Simulation summary

- KPF6 (space group R-3): r2SCAN unit cell dimension a 7.148 Å, c lattice constant 7.026 Å, calculated density 2.949 g/cc, ⟨dNN⟩ 1.772 Å, minimum atomic pair distance r_min 1.618 Å; vs experiment: KPF6 (phase not stated): density = 2.55 g/cm³ (298 K)
- CsCl-type CoSi, Zn at the Co position (Zn_Co), 1 in every 16 substituted: r2SCAN unit cell dimension a 2.777 Å, ⟨dNN⟩ (dopant site, 8-fold coordination) 2.477 Å, per-atom volume change ΔV/V0 1.466 %
- TiZr₂Se₃Te₃ (space group P3m1), As at the Se position (As_Se) (site 3 of 3), 1 in every 12 substituted: r2SCAN+D3(BJ) unit cell dimension a 3.811 Å, c lattice constant 19.03 Å, ⟨dNN⟩ (dopant site, 3-fold coordination) 2.665 Å, per-atom volume change ΔV/V0 -1.448 %
- tungsten ruthenium selenide W₂RuSe₄ (space group P1̄), P at the Se position (P_Se) (site 3 of 4), 1 in every 16 substituted: r2SCAN unit cell dimension a 6.679 Å, lattice parameter b 6.699 Å, c lattice constant 6.806 Å, ⟨dNN⟩ (dopant site, 3-fold coordination) 2.415 Å, per-atom volume change ΔV/V0 -0.476 %
- trirutile TiLi₂F₆, O at the F position (O_F) (site 1 of 2), 4.17% O substitution: HSE06 unit cell dimension a 4.665 Å, c lattice constant 8.945 Å, ⟨dNN⟩ (dopant site, 3-fold coordination) 2.003 Å, per-atom volume change ΔV/V0 0.557 %
- GaAl2PSb2 (space group P3m1): r2SCAN unit cell dimension a 4.190 Å, c lattice constant 20.59 Å
- Sc3In3Ga2N8 (space group P2/m): r2SCAN unit cell dimension a 5.481 Å, lattice parameter b 6.374 Å, c lattice constant 5.546 Å
- intermetallic TaWMo₄ (space group Cmmm): r2SCAN unit cell dimension a 4.493 Å, lattice parameter b 9.553 Å, c lattice constant 4.491 Å, calculated density 12.90 g/cc, ⟨dNN⟩ 2.741 Å, minimum atomic pair distance r_min 2.729 Å
- zincblende GaSb (space group F4̄3m): r2SCAN unit cell dimension a 6.130 Å; vs experiment: a = 6.095 Å (zincblende)
- NaCl-type SnSe, Be at the Sn position (Be_Sn), 1 in every 27 substituted: r2SCAN (remark: doubtful: the cells may differ in a second way, such as a distortion that only some of them made, so their differences needn't come from the stated change) unit cell dimension a 6.046 Å, per-atom volume change ΔV/V0 2.045 %
- Y2Au2Pb (space group P42/mnm), Sn substituting for Pb, 1 in 8: r2SCAN unit cell dimension a 7.978 Å, c lattice constant 7.495 Å, ⟨dNN⟩ (dopant site, 14-fold coordination) 3.423 Å, per-atom volume change ΔV/V0 -0.219 %
- WTaGeSi₃ (space group P4mm), Zr at the W position (Zr_W), 1 in every 4 substituted: r2SCAN unit cell dimension a 3.290 Å, c lattice constant 8.159 Å, ⟨dNN⟩ (dopant site, 10-fold coordination) 2.745 Å, per-atom volume change ΔV/V0 2.589 %
- LiScI4 (space group C2/m): HSE06+D3 unit cell dimension a 15.74 Å, lattice parameter b 4.166 Å, c lattice constant 7.237 Å, calculated density 4.395 g/cc, ⟨dNN⟩ 2.876 Å, interaxial angle β in the conventional cell 117.0 deg
- Pt₃Se₄Te₂ (space group R3), As at the Te position (As_Te) (site 2 of 2), 1 in every 8 substituted: r2SCAN+D3(BJ) unit cell dimension a 6.641 Å, c lattice constant 15.32 Å, ⟨dNN⟩ (dopant site, 3-fold coordination) 2.508 Å, per-atom volume change ΔV/V0 -1.647 %
- intermetallic Y₂Pt₄Al₃Sn (space group C222), Ir at the Pt position (Ir_Pt) (site 1 of 3), 1 in every 12 substituted: PBEsol unit cell dimension a 5.882 Å, lattice parameter b 5.906 Å, c lattice constant 10.71 Å, ⟨dNN⟩ (dopant site, 4-fold coordination) 2.466 Å, per-atom volume change ΔV/V0 -0.195 %
- intermetallic WMoSn (space group I4/mmm): r2SCAN unit cell dimension a 3.196 Å, c lattice constant 21.98 Å